First-principles data

crystal; space group; case; theory; remark; result
gas-phase reaction YCl3(NMe3) → YCl3 + NMe3; -; -; a collision-limit estimate on ωB97M-V//PBE0-D3(BJ); not checked against measurements; "log10 of an upper bound on the high-pressure rate constant in s⁻¹ (200 °C) 0.0; log10 of an upper bound on the high-pressure rate constant in s⁻¹ (300 °C) 3.2; log10 of an upper bound on the high-pressure rate constant in s⁻¹ (400 °C) 5.5"
bare aluminum (111) facet; -; etch step SF6(g) → 3 F (each on 1 Al) + SF3 (near the surface, with no covalent bond to it), where the SF3 is held as a cation (SF6 breaking its S-F bond), lateral cell area of 1.10 nm²; r2SCAN+rVV10; "not checked against measurements; a structure isn't fully relaxed"; "activation barrier (from the adsorbed state) 0.31 eV; transition-state energy (relative to the separated reactants) 0.12 eV; reverse barrier 4.81 eV; overall barrier (largest rise from any state to a later one) 0.31 eV"
reactant complex of the gas-phase oxidative addition Ru(cymene) + NH3 → RuH(cymene)(NH2); -; "triplet; cymene: p-cymene"; ωB97X-D3(BJ) (ωB97X-V for some structures); -; entropy at 298 K and 1 bar relative to the separated reactants -136.9 J/(mol K)
amorphous InZnO_x (In/Zn = 1/2); -; O atom (bonded to 3 In and 1 Zn at 2.13 to 2.21 Å), quenched, defect-free, sample ID 1; LAK on r2SCAN geometries; "such values missed their lab check; a learned potential made the glass"; quadrupole coupling C_Q of ¹⁷O 2.10 MHz
Al(CH₃CH(CH₃)O)I2 adspecies on (110)-oriented, aluminum-terminated gamma TiAl; -; -; rev-vdW-DF2; some starts fell apart, so it may be short-lived; "shortest bond from adsorbate Al to surface Ti 2.69 Å; shortest bond from adsorbate Al to surface Al 2.74 Å; shortest bond from adsorbate O to surface Al 1.88 Å; shortest bond from adsorbate I to surface Al 2.93 Å; C-C bond length within the adsorbate 1.52 Å; Al-O bond length within the adsorbate 1.86 Å"
TiN(100) (clean surface); -; "reaction [C4H7O]* + Mo(cht)(CO)3 → [C4H7O]Mo(cht)(CO)2* + CO (Mo(cht)(CO)3 = tricarbonyl(cycloheptatriene)molybdenum) at a full inhibitor layer of butanal (bound by butanal → C4H7O* + ½ H2; 5.6 per nm²), lateral cell area: 1.78 nm²"; r2SCAN+rVV10; "not checked against measurements; a spectator ligand has slipped on or left its metal"; "transition-state energy (relative to the separated reactants) 2.39 eV; reaction energy (from the separated reactants to the adsorbed products) 1.92 eV; reaction energy (from the separated reactants to the separated products) 2.00 eV"
wurtzite-phase ZnO in which selenium occupies 8.33% of the anion positions; -; unstrained Zn₄₈O₄₄Se₄ supercell; LDA; not checked against measurements; longitudinal sound speed along c at open circuit 6.39 km/s
α-cristobalite SiO₂(101) with 4.9 Q³ silanols/nm²; -; "O atom (in C5H7HfO2; bonded to H and Hf; accepting an H bond from O, donating an H bond to O; one of 2 alike) of the adsorbed product of the step O-Hf(C5H5)(NMe2)(OH)* + H2O → O-Hf(C5H5)(OH)2* + HNMe2 (earlier: HfCp(NMe2)3 binds at O-H and loses NMe2 as HNMe2, then H2O replaces the grafted group's NMe2 with OH, releasing HNMe2), surface coverage 0.61 nm⁻²"; PBEsol ΔSCF on r2SCAN+rVV10 geometries; "not checked against measurements; the product may have lower forms"; core-level O 1s binding-energy shift (relative to O bonded to 2 H in gaseous H2O) -2.52 eV
gas-phase reaction SnCl3(OMe) → SnHCl3 + HCHO; -; -; ωB97M(2)//PBE0-D3(BJ); not checked against measurements; activation enthalpy at 298 K (one step) 234.1 kJ/mol
a-InGaZnO (In:Ga:Zn = 2:2:1); -; "H atom (of a hydroxyl; nearest O at 1.021 and 1.49 Å; its O has In at 2.20 Å (which has 5 O), In at 2.32 Å (4 O), In at 2.33 Å (6 O)) at interstitial H (charge -1; as a hydroxyl; nearest metals In at 2.5 Å, In at 2.7 Å, Ga at 2.8 Å, In at 2.8 Å and In at 2.9 Å)"; HSE06 on r2SCAN geometries; "such values missed their lab check, which had only other elements; a learned potential made the glass; metals trap two of the electrons, and in HSE06 such forms are almost never as stable as charge +1"; "quadrupole coupling C_Q of ²H 0.149 MHz; field-gradient asymmetry η 0.10"
β-Si3N4(0001) with 6.0 NH2 and 6.0 NH per nm²; -; "reaction N-H* + N-Hf(NMe2)3* → (N)2Hf(NMe2)2* + HNMe2 (later ligand exchange; following N-H* + Hf(NMe2)4 → N-Hf(NMe2)3* + HNMe2; the grafted Hf is bonded to one NH and one NH2 of the surface), 1.50 nm² cell"; RPBE//r2SCAN+rVV10; not checked against measurements; "reaction energy (to the separated products) -0.06 eV; reaction energy (to the separated products, at the best site found) -0.48 eV; reaction energy (to the adsorbed products, before desorption) 0.15 eV; desorption energy of the gaseous product -0.21 eV"
clean (110) surface of tungsten; -; "bis(tert-butylimido)bis(dimethylamido)molybdenum adsorbed on a full inhibitor layer of trimethoxy(propyl)silane (bound by Si(nPr)(OMe)3 → SiC5H13O2* + CH2O* + ½ H2; 2.0 per nm²), less one molecule per cell,, lateral cell area: 1.48 nm²"; r2SCAN+rVV10; "not checked against measurements; the reference layer relaxed to a lower form"; molecular adsorption energy (negative if bound) -1.95 eV
reaction SiCl(NH₂)₂(g) + e⁻ → Si(NH₂)₂(g) + Cl⁻(g); -; -; PBE0-D3(BJ)//ωB97X-D3(BJ); not checked against measurements; thermochemical threshold energy at 0 K -0.61 eV
freestanding (100)-oriented monoclinic HfO₂ (P21/c) thin film with a thickness of 6 cation layers; -; with 3 adsorbed H₂O per face in a 27 Å² surface unit cell; HSE06 on r2SCAN+rVV10 geometries; the same calculation in r2SCAN+rVV10 missed its lab check; "surface energy (mean of both faces, relative to the crystal and free H2O at 0 K) -0.23 J/m²; energy change from the bare film (per H2O taken up, negative if favorable) -1.164 eV"
amorphous InGaZnO4 of low density (4.75 g/cm³); -; "Zn atom (bonded to 4 O; 2.41 Å from the defect) at interstitial H (charge +1; as a hydroxyl; nearest metals Zn at 2.4 Å, In at 2.5 Å, Zn at 2.8 Å, Zn at 2.9 Å and Ga at 3.2 Å)"; r2SCAN; "such values missed their lab check; a learned potential made the glass; includes a lasting rearrangement of the glass"; "quadrupole coupling C_Q of ⁶⁷Zn -29.4 MHz; field-gradient asymmetry η 0.36"
sapphire (Al₂O₃); -; Si dopant on an Al site (Si_{Al}), 1×10²⁰ cm⁻³ of defects in the -1 charge state, neglecting phonon-carrier scattering; r2SCAN + T-matrix and Boltzmann transport; "this method missed its lab check on dopants that give free carriers; the defect's scattering is probably a little low"; "mean phonon-defect scattering rate from the force-constant change alone (2 THz) 1.4 ns⁻¹; mean phonon-defect scattering rate from the force-constant change alone (3 THz) 8.7 ns⁻¹; mean phonon-defect scattering rate from the force-constant change alone (4 THz) 45 ns⁻¹; mean phonon-defect scattering rate from the force-constant change alone (6 THz) 240 ns⁻¹; mean phonon-defect scattering rate from the force-constant change alone (8 THz) 190 ns⁻¹; mean phonon-defect scattering rate from the force-constant change alone (12 THz) 190 ns⁻¹"
reaction Ti(CH3CH(CH3)O)4* → Ti(CH3CH(CH3)O)3(CH3C(CH3)O)* + H* on Si-terminated C54-TiSi2(111); -; -; RPBE//rev-vdW-DF2; this method puts whole depositions too far uphill; reaction energy (each species adsorbed separately) 0.77 eV
bare Cu(111); -; "reaction RuO4 → RuO3* + O* at a full inhibitor layer of ethanethiol (bound by EtSH → C2H5S* + ½ H2; 6.1 per nm²), less one molecule per cell,, 1.48 nm² cell"; r2SCAN+rVV10; "not checked against measurements; from a constrained structure, not a true saddle"; "transition-state energy (relative to the separated reactants) -2.47 eV; activation barrier (from the adsorbed state) 0.55 eV; shift of the transition-state energy by the inhibitor (inhibited less uninhibited surface, each at its best site) 0.34 eV"
AlN:Mg,Ti (8.33 and 8.33 cat%, respectively), layered hexagonal structure with the layers fixed flat; -; fully relaxed, single Al₄₀Mg₄Ti₄N₄₈ SQS; r2SCAN+rVV10; not checked against measurements; "lattice constant a 3.325 Å; lattice constant c 4.165 Å"
Fe at the coincidence interface of Cu(111) with β-Si3N4(0001); -; substituting on the most open Cu site, one solute atom per 0.50 nm², matched at 9:1 surface cells, rotated by 0°, Si3N4 strained by -0.3% and -0.3%; r2SCAN; "not checked against measurements; an idealized interface, with no sites tried inside the Si3N4"; segregation energy from a substitutional site in bulk Cu (negative if bound) 0.06 eV
gaseous MnMe(CO)2⁺; -; sextet, cation of: dicarbonyl(methyl)manganese; ωB97X-D3(BJ); -; "shortest Mn-C distance (center to ligand) 2.004 Å; longest Mn-C distance (center to ligand) 2.345 Å; smallest C-Mn-C angle 101 degrees; largest C-Mn-C angle 129 degrees"
diamond (111) (H-terminated apart from the reacting site); -; "reaction C2H4(g) → C2H4* (addition to dangling bonds; one C atom bonds to the bare site) at a bare C atom, next to an H-covered C atom, in-plane cell area 0.88 nm²"; transition-state theory on RPBE//r2SCAN+rVV10; "r2SCAN+rVV10 missed its lab check on barriers; a barrierless path may exist"; "log10 of the rate of crossing the barrier in s⁻¹ (from the gas at 1 Torr, per free site, 700 °C) -1.9; log10 of the rate of crossing the barrier in s⁻¹ (from the gas at 1 Torr, per free site, 900 °C) -1.1; log10 of the rate of crossing the barrier in s⁻¹ (from the gas at 1 Torr, per free site, 1100 °C) -0.5"
Cl-terminated Si₀.₅Ge₀.₅(100)-(2×1) surface with one Cl per dimer atom; -; "etch step (*Ge)2GeCl2 + HCl(g) → (*Ge)GeCl3 + *GeH (HCl breaking the Ge-Ge back bond; once the site has reacted with 1 Cl2), at a site where one Ge atom starts bonded to Cl at 2.14, Cl at 2.25, Ge at 2.43, Ge at 2.53 Å, 1.22 nm² cell"; r2SCAN+rVV10; "not checked against measurements; includes the strain of a crowded layer; one random arrangement of the alloy"; "adsorption energy before reaction (negative if bound) -0.28 eV; reaction energy (from the separated reactants to the product) -0.73 eV"
reaction Rh(acac)(CO)2(g) + 21/2 O3(g) → Rh(s) + 4 CO2(g) + 3 CO(g) + 21/2 O2(g) + 7/2 H2O(g); -; acac: acetylacetonate; rev-vdW-DF2; this method missed its lab check, putting depositions too far uphill; "electronic reaction energy -32.79 eV; reaction free energy with each gas at 1 bar (200 °C) -39.39 eV; reaction free energy with each gas at 1 bar (300 °C) -40.75 eV; reaction free energy with each gas at 1 bar (400 °C) -42.08 eV"
4H-SiC; P6₃mc; Ga–C defect pair (Ga_{Si}–Cᵢ), 4H polytype, charge +1, Cs symmetry, local vibrational mode: the only one, mainly a stretch of C-C; r2SCAN; -; "isotope shift of the harmonic wavenumber (¹³C in place of ¹²C at the defect's C) -36.6 cm-1; isotope shift of the harmonic wavenumber (¹³C in place of ¹²C at a C 1.25 Å from the defect's C) -35.1 cm-1"
lithium- and vanadium-codoped wurtzite AlN, with 16.7% and 16.7% of cation sites occupied, respectively; -; fully relaxed, single Al₃₂Li₈V₈N₄₈ SQS; HSE06; only r2SCAN+rVV10 found the lowest electronic state; "static permittivity perpendicular to c (at fixed strain) 15.31; static permittivity along c (at fixed strain) 17.70"
gaseous MoS2; -; name: molybdenum disulfide; CCSD(T)//ωB97X-D3(BJ); not checked against measurements; "vertical ionization energy 8.12 eV; vertical electron affinity 2.17 eV; adiabatic electron affinity 2.56 eV"
4-layer WSe₂ nanosheet with AbA–BcB–CbC–AcA interlayer registry; -; sites labeled bottom to top, uppercase for anions and lowercase for cations; LDA; "not checked against measurements; the LDA lacks long-range dispersion"; interlayer binding energy (per interface) 12.79 meV/Å²
PtIn₂; Fm3̄m; -; PBEsol + Boltzmann transport; the same calculation in r2SCAN missed its lab check; "phonon-limited resistivity at 295 K 5.57 μΩ cm; phonon-limited resistivity at 373 K 7.10 μΩ cm; phonon-limited resistivity at 673 K 12.9 μΩ cm"
the aqueous cleavage of the Si-Si bond of Si(OH)3-SiH3 (a cluster model of silicon) by water (helped by HF); -; 3 further explicit waters, etchant at 1 mol/L, associative path; PBE0-D3(BJ)/SMD//B3LYP-D4; this method missed its lab check; "Gibbs energy of the reactant complex relative to the separated reactants (25 °C) 17.3 kJ/mol; Gibbs energy of the intermediate relative to the separated reactants (adduct, 25 °C) 69.8 kJ/mol; Gibbs energy of the second transition state relative to the separated reactants (Si-Si breaks and 5 H transfers, 25 °C) 101.9 kJ/mol; Gibbs energy of the product complex relative to the separated reactants (25 °C) -74.9 kJ/mol"
interstitial B at the coincidence interface of C54 TiSi2(001) with bcc Ta(110); -; area per solute atom 1.18 nm², surface unit cell ratio 6:15, rotation angle 10.7°, Ta strain 1.6% and 0.2%, axis convention a < b < c; r2SCAN; "not checked against measurements; an idealized interface, with no sites tried inside the Ta; the conductor would break within itself first"; free-surface segregation energy from an interstitial site in bulk TiSi2 (negative if bound) (solute on the Ta fracture surface) -1.09 eV
P21/c ZrO₂ co-doped with 6.25% La and 3.12% Ge on the cation sublattice, charge-compensated by vacancies on 1.56% of O sites; -; fully relaxed, single Zr₂₉La₂GeO₆₃ SQS; r2SCAN+rVV10; not checked against measurements; "Hill bulk modulus 153 GPa; Hill shear modulus 80 GPa"